[r²SCAN-L] Au2HgSiSSe3 (space group Cm, monoclinic): reciprocal of the direction-averaged inverse hole effective mass = 0.508 m₀, median of the optical transition energies = 4.104 eV
[AM05] Al2Te3 (space group Imm2, orthorhombic): reciprocal of the direction-averaged inverse hole effective mass = 0.699 m₀
[vdW-DF-C09] ordered In0.5Ga0.5S0.25Se0.75 (space group Pm, monoclinic): reciprocal of the direction-averaged inverse hole effective mass = 0.291 m₀
[rMGGAC] Rb2GeBr3Cl2I (space group P1): reciprocal of the direction-averaged inverse hole effective mass = 0.937 m₀, median of the optical transition energies = 8.347 eV
[DFT (PBEsol)] ordered MgS0.25Se0.5Te0.25 (space group C222, orthorhombic), C222 order: reciprocal of the direction-averaged inverse hole effective mass = 1.292 m₀, energy relative to the P-4m2 ordering = -3.623 meV atom⁻¹
[DFT (PBEsol)] Rb4O8ICl3 (space group Imm2), +2% uniaxial strain along [010], other dimensions held: reciprocal of the direction-averaged inverse hole effective mass = 1.745 m₀, strain energy = 0.492 meV atom⁻¹, uniaxial stress (tension positive) = 0.638 GPa
[DFT-LDA] C23H12F3NO6Se4 (space group P-1, triclinic), on the lattice of C23H12F3NO6S4: reciprocal of the direction-averaged inverse hole effective mass = 2.791 m₀
[LMBJ] V2O5 (space group P-1, triclinic) (remark: doubtful): reciprocal of the direction-averaged inverse hole effective mass = 3.443 m₀
[r²SCAN-L] InY2Al4N7 (space group R3m, rhombohedral): reciprocal of the direction-averaged inverse hole effective mass = 0.736 m₀
[HSE06 hybrid DFT] NaSc2BiO6 (space group R3, rhombohedral) (remark: doubtful): reciprocal of the direction-averaged inverse hole effective mass = 3.952 m₀
[HLE16] monoclinic Ba2BiTaO6, +1.5% biaxial strain in the (010) plane (remark: doubtful): reciprocal of the direction-averaged inverse hole effective mass = 0.478 m₀
[r2SCAN meta-GGA] wadsleyite (Mg2SiO4) (remark: doubtful): reciprocal of the direction-averaged inverse hole effective mass = 2.357 m₀
[r²SCAN+rVV10] phenanthrene (C14H10), at 2 GPa: reciprocal of the direction-averaged inverse hole effective mass = 1.740 m₀
[r2SCAN meta-GGA] Li2PbSnS2Se2 (space group P-42m, tetragonal), P2 order with 67% unlike pairs: reciprocal of the direction-averaged inverse hole effective mass = 0.580 m₀, energy relative to the C2 ordering = 9.469 meV atom⁻¹
[DFT (PBEsol)] Rb2ZnHgF6 (space group Fm-3m) (remark: doubtful): reciprocal of the direction-averaged inverse hole effective mass = 0.926 m₀
[DFT (PBEsol)] PbZn7O8 (space group P3m1): reciprocal of the direction-averaged inverse hole effective mass = 2.315 m₀
[r2SCAN meta-GGA] Li2MoS4 (space group Fd-3m, cubic): reciprocal of the direction-averaged inverse hole effective mass = 0.633 m₀
[r2SCAN meta-GGA] Ba2YAgO4 (space group P4/mmm): reciprocal of the direction-averaged inverse hole effective mass = 0.876 m₀
[HSE06+D3(BJ)] C4Te6 (space group P2_1/c, monoclinic) (remark: doubtful): reciprocal of the direction-averaged inverse hole effective mass = 1.137 m₀
[DFT (PBEsol)] alpha-Hg2MoO4 (space group C2/c, monoclinic): reciprocal of the direction-averaged inverse hole effective mass = 0.541 m₀
[DFT (PBEsol)] In2GaAlO6 (space group Cm), +0.5% biaxial strain in the (010) plane (remark: doubtful): reciprocal of the direction-averaged inverse hole effective mass = 3.470 m₀
[DFT (PBEsol)] LiAlS2 (space group R-3m): reciprocal of the direction-averaged inverse hole effective mass = 0.761 m₀
[DFT (PBEsol)] Cs2InH5 (space group P4/mmm, tetragonal): reciprocal of the direction-averaged inverse hole effective mass = 0.666 m₀, shear modulus (VRH average) = 12.66 GPa, E_VRH = 30.46 GPa, elastic stiffness coefficient c11 = 34.64 GPa, elastic stiffness coefficient c12 = 0.31 GPa
[r²SCAN+D3(BJ)] TeAsBr (space group C2/m), on the lattice of TeAsI: reciprocal of the direction-averaged inverse hole effective mass = 0.954 m₀
[DFT-LDA] CsCdP3O6 (space group R3, rhombohedral): reciprocal of the direction-averaged inverse hole effective mass = 1.077 m₀
[r²SCAN+rVV10] Ge5Se2I6 (space group C2/m): reciprocal of the direction-averaged inverse hole effective mass = 0.664 m₀
[r²SCAN+rVV10] C2P2Te3 (space group Pnma, orthorhombic): reciprocal of the direction-averaged inverse hole effective mass = 1.165 m₀
[HLE16] LuBiC3N6 (space group R3, rhombohedral), -1% biaxial strain in the (0001) plane (remark: doubtful): reciprocal of the direction-averaged inverse hole effective mass = 2.555 m₀
[r2SCAN meta-GGA] ZnHfSe3 (space group R-3, rhombohedral), at 6 GPa: reciprocal of the direction-averaged inverse hole effective mass = 0.382 m₀
[r²SCAN+D3(BJ)] C6Br6 (space group P2_1/c, monoclinic), +1.5% biaxial strain in the (100) plane: reciprocal of the direction-averaged inverse hole effective mass = 2.000 m₀, strain energy = 0.444 meV atom⁻¹, direction-averaged in-plane stress σ_ip (positive for tension) = 0.236 GPa
[DFT-LDA] Al2SeS (space group P-6m2): reciprocal of the direction-averaged inverse hole effective mass = 0.466 m₀, shear modulus (VRH average) = 19.64 GPa, E_VRH = 49.36 GPa, elastic stiffness coefficient c11 = 108.3 GPa, elastic stiffness coefficient c12 = 28.17 GPa
[GLLB-SC] CaTiO3 (space group P4mm, tetragonal) (remark: doubtful): reciprocal of the direction-averaged inverse hole effective mass = 1.665 m₀